{"compound": "gaseous SiCl3(NEtMe)", "system": "name: trichloro(ethylmethylamino)silane", "method": "G0W0@ωB97X-D3(BJ)//ωB97X-D3(BJ)", "ionization energy of occupied level 7, counted from the highest, degenerate levels grouped [eV]": 13.6, "ionization energy of occupied level 8, counted from the highest, degenerate levels grouped [eV]": 14.2, "ionization energy of occupied level 9, counted from the highest, degenerate levels grouped [eV]": 14.4, "ionization energy of occupied level 10, counted from the highest, degenerate levels grouped [eV]": 14.8, "ionization energy of occupied level 11, counted from the highest, degenerate levels grouped [eV]": 15.6, "ionization energy of occupied level 12, counted from the highest, degenerate levels grouped [eV]": 16.4}
{"compound": "gaseous Mo(dmae)2", "system": "name: bis(2-dimethylaminoethoxo)molybdenum", "method": "G0W0@ωB97X-D3(BJ)//ωB97X-D3(BJ)", "remark": "not checked against measurements; a ground state's spin is unsure", "ionization energy of occupied level 7, counted from the highest, degenerate levels grouped [eV]": 8.7, "ionization energy of occupied level 8, counted from the highest, degenerate levels grouped [eV]": 9.3, "ionization energy of occupied level 9, counted from the highest, degenerate levels grouped [eV]": 9.5, "ionization energy of occupied level 10, counted from the highest, degenerate levels grouped [eV]": 9.7, "ionization energy of occupied level 11, counted from the highest, degenerate levels grouped [eV]": 9.9, "ionization energy of occupied level 12, counted from the highest, degenerate levels grouped [eV]": 10.9}
{"compound": "gaseous BBr2I", "system": "name: dibromoiodoborane", "method": "G0W0@ωB97X-D3(BJ)//ωB97X-D3(BJ)", "ionization energy of occupied level 7, counted from the highest, degenerate levels grouped [eV]": 16.6}
{"compound": "gaseous In(OH)2", "system": "name: dihydroxoindium", "method": "G0W0@ωB97X-D3(BJ)//ωB97X-D3(BJ)", "remark": "not checked against measurements", "ionization energy of occupied level 7, counted from the highest, degenerate levels grouped [eV]": 15.1, "ionization energy of occupied level 8, counted from the highest, degenerate levels grouped [eV]": 16.3, "ionization energy of occupied level 9, counted from the highest, degenerate levels grouped [eV]": 24.8, "ionization energy of occupied level 10, counted from the highest, degenerate levels grouped [eV]": 25.1, "ionization energy of occupied level 11, counted from the highest, degenerate levels grouped [eV]": 29.8}
{"compound": "gaseous Co(C2Me2)(CO)(NO)", "system": "name: (2-butyne)(carbonyl)(nitrosyl)cobalt", "method": "G0W0@ωB97X-D3(BJ)//ωB97X-D3(BJ)", "remark": "not checked against measurements; spin-contaminated", "ionization energy of occupied level 7, counted from the highest, degenerate levels grouped [eV]": 9.0, "ionization energy of occupied level 8, counted from the highest, degenerate levels grouped [eV]": 9.2, "ionization energy of occupied level 9, counted from the highest, degenerate levels grouped [eV]": 9.2, "ionization energy of occupied level 10, counted from the highest, degenerate levels grouped [eV]": 10.3, "ionization energy of occupied level 11, counted from the highest, degenerate levels grouped [eV]": 10.7, "ionization energy of occupied level 12, counted from the highest, degenerate levels grouped [eV]": 10.9}
{"compound": "gaseous MoHF2", "system": "name: difluorohydridomolybdenum", "method": "G0W0@ωB97X-D3(BJ)//ωB97X-D3(BJ)", "remark": "not checked against measurements", "ionization energy of occupied level 7, counted from the highest, degenerate levels grouped [eV]": 15.3, "ionization energy of occupied level 8, counted from the highest, degenerate levels grouped [eV]": 16.0, "ionization energy of occupied level 9, counted from the highest, degenerate levels grouped [eV]": 16.4, "ionization energy of occupied level 10, counted from the highest, degenerate levels grouped [eV]": 35.8, "ionization energy of occupied level 11, counted from the highest, degenerate levels grouped [eV]": 36.3}
{"compound": "gaseous Ru(CO)3(NCMe)", "system": "name: (acetonitrile)tricarbonylruthenium", "method": "G0W0@ωB97X-D3(BJ)//ωB97X-D3(BJ)", "remark": "not checked against measurements", "ionization energy of occupied level 7, counted from the highest, degenerate levels grouped [eV]": 13.9, "ionization energy of occupied level 8, counted from the highest, degenerate levels grouped [eV]": 14.0, "ionization energy of occupied level 9, counted from the highest, degenerate levels grouped [eV]": 14.8, "ionization energy of occupied level 10, counted from the highest, degenerate levels grouped [eV]": 15.1, "ionization energy of occupied level 11, counted from the highest, degenerate levels grouped [eV]": 16.4, "ionization energy of occupied level 12, counted from the highest, degenerate levels grouped [eV]": 17.1}
{"compound": "gaseous B(NHMe)3", "system": "name: tris(methylamino)borane", "method": "G0W0@ωB97X-D3(BJ)//ωB97X-D3(BJ)", "ionization energy of occupied level 7, counted from the highest, degenerate levels grouped [eV]": 14.7, "ionization energy of occupied level 8, counted from the highest, degenerate levels grouped [eV]": 15.1, "ionization energy of occupied level 9, counted from the highest, degenerate levels grouped [eV]": 16.8, "ionization energy of occupied level 10, counted from the highest, degenerate levels grouped [eV]": 17.5}
{"compound": "gaseous GaCl2", "system": "name: gallium dichloride", "method": "G0W0@ωB97X-D3(BJ)//ωB97X-D3(BJ)", "remark": "not checked against measurements", "ionization energy of occupied level 7, counted from the highest, degenerate levels grouped [eV]": 13.5, "ionization energy of occupied level 8, counted from the highest, degenerate levels grouped [eV]": 15.1, "ionization energy of occupied level 9, counted from the highest, degenerate levels grouped [eV]": 15.7, "ionization energy of occupied level 10, counted from the highest, degenerate levels grouped [eV]": 24.9, "ionization energy of occupied level 11, counted from the highest, degenerate levels grouped [eV]": 25.1, "ionization energy of occupied level 12, counted from the highest, degenerate levels grouped [eV]": 27.8}
{"compound": "gaseous Sn(acac)", "system": "name: (acetylacetonato)tin", "method": "G0W0@ωB97X-D3(BJ)//ωB97X-D3(BJ)", "remark": "not checked against measurements", "ionization energy of occupied level 7, counted from the highest, degenerate levels grouped [eV]": 12.5, "ionization energy of occupied level 8, counted from the highest, degenerate levels grouped [eV]": 12.7, "ionization energy of occupied level 9, counted from the highest, degenerate levels grouped [eV]": 13.4, "ionization energy of occupied level 10, counted from the highest, degenerate levels grouped [eV]": 13.9, "ionization energy of occupied level 11, counted from the highest, degenerate levels grouped [eV]": 14.6, "ionization energy of occupied level 12, counted from the highest, degenerate levels grouped [eV]": 14.7}
{"compound": "gaseous BBr3(OMe2)", "system": "name: tribromo(dimethyl ether)boron", "method": "G0W0@ωB97X-D3(BJ)//ωB97X-D3(BJ)", "ionization energy of occupied level 7, counted from the highest, degenerate levels grouped [eV]": 13.7, "ionization energy of occupied level 8, counted from the highest, degenerate levels grouped [eV]": 14.7, "ionization energy of occupied level 9, counted from the highest, degenerate levels grouped [eV]": 15.2, "ionization energy of occupied level 10, counted from the highest, degenerate levels grouped [eV]": 16.0, "ionization energy of occupied level 11, counted from the highest, degenerate levels grouped [eV]": 18.1, "ionization energy of occupied level 12, counted from the highest, degenerate levels grouped [eV]": 18.2}
{"compound": "gaseous MoFCl4", "system": "name: tetrachlorofluoromolybdenum", "method": "G0W0@ωB97X-D3(BJ)//ωB97X-D3(BJ)", "remark": "not checked against measurements", "ionization energy of occupied level 7, counted from the highest, degenerate levels grouped [eV]": 12.8, "ionization energy of occupied level 8, counted from the highest, degenerate levels grouped [eV]": 13.7, "ionization energy of occupied level 9, counted from the highest, degenerate levels grouped [eV]": 14.0, "ionization energy of occupied level 10, counted from the highest, degenerate levels grouped [eV]": 14.4, "ionization energy of occupied level 11, counted from the highest, degenerate levels grouped [eV]": 14.5, "ionization energy of occupied level 12, counted from the highest, degenerate levels grouped [eV]": 14.7}
{"compound": "gaseous RuCl", "system": "name: ruthenium monochloride", "method": "G0W0@ωB97X-D3(BJ)//ωB97X-D3(BJ)", "remark": "not checked against measurements", "ionization energy of occupied level 7, counted from the highest, degenerate levels grouped [eV]": 12.4, "ionization energy of occupied level 8, counted from the highest, degenerate levels grouped [eV]": 23.0}
{"compound": "gaseous Ti(OMe)4(OMe2)", "system": "name: (dimethyl ether)tetramethoxotitanium", "method": "G0W0@ωB97X-D3(BJ)//ωB97X-D3(BJ)", "remark": "not checked against measurements", "ionization energy of occupied level 7, counted from the highest, degenerate levels grouped [eV]": 14.3, "ionization energy of occupied level 8, counted from the highest, degenerate levels grouped [eV]": 14.4, "ionization energy of occupied level 9, counted from the highest, degenerate levels grouped [eV]": 14.8, "ionization energy of occupied level 10, counted from the highest, degenerate levels grouped [eV]": 14.9, "ionization energy of occupied level 11, counted from the highest, degenerate levels grouped [eV]": 14.9, "ionization energy of occupied level 12, counted from the highest, degenerate levels grouped [eV]": 15.1}
{"compound": "gaseous SiF3(SMe)", "system": "name: trifluoro(methanethiolato)silane", "method": "G0W0@ωB97X-D3(BJ)//ωB97X-D3(BJ)", "ionization energy of occupied level 7, counted from the highest, degenerate levels grouped [eV]": 16.9, "ionization energy of occupied level 8, counted from the highest, degenerate levels grouped [eV]": 17.5, "ionization energy of occupied level 9, counted from the highest, degenerate levels grouped [eV]": 18.4, "ionization energy of occupied level 10, counted from the highest, degenerate levels grouped [eV]": 20.0}
{"compound": "gaseous Ir(Me-amd)(CO)", "system": "name: carbonyl(N,N'-dimethylacetamidinato)iridium", "method": "G0W0@ωB97X-D3(BJ)//ωB97X-D3(BJ)", "remark": "not checked against measurements", "ionization energy of occupied level 7, counted from the highest, degenerate levels grouped [eV]": 12.1, "ionization energy of occupied level 8, counted from the highest, degenerate levels grouped [eV]": 12.3, "ionization energy of occupied level 9, counted from the highest, degenerate levels grouped [eV]": 14.2, "ionization energy of occupied level 10, counted from the highest, degenerate levels grouped [eV]": 14.6, "ionization energy of occupied level 11, counted from the highest, degenerate levels grouped [eV]": 14.8, "ionization energy of occupied level 12, counted from the highest, degenerate levels grouped [eV]": 14.9}
{"compound": "gaseous ZrCl(OH)", "system": "name: chloro(hydroxo)zirconium", "method": "G0W0@ωB97X-D3(BJ)//ωB97X-D3(BJ)", "remark": "not checked against measurements; a ground state's spin is unsure", "ionization energy of occupied level 7, counted from the highest, degenerate levels grouped [eV]": 23.8, "ionization energy of occupied level 8, counted from the highest, degenerate levels grouped [eV]": 30.1, "ionization energy of occupied level 9, counted from the highest, degenerate levels grouped [eV]": 36.5, "ionization energy of occupied level 10, counted from the highest, degenerate levels grouped [eV]": 37.6}
{"compound": "gaseous BCl2(OSiMe3)", "system": "name: dichloro(trimethylsiloxy)borane", "method": "G0W0@ωB97X-D3(BJ)//ωB97X-D3(BJ)", "ionization energy of occupied level 7, counted from the highest, degenerate levels grouped [eV]": 12.6, "ionization energy of occupied level 8, counted from the highest, degenerate levels grouped [eV]": 14.0, "ionization energy of occupied level 9, counted from the highest, degenerate levels grouped [eV]": 14.5, "ionization energy of occupied level 10, counted from the highest, degenerate levels grouped [eV]": 14.7, "ionization energy of occupied level 11, counted from the highest, degenerate levels grouped [eV]": 15.0, "ionization energy of occupied level 12, counted from the highest, degenerate levels grouped [eV]": 15.2}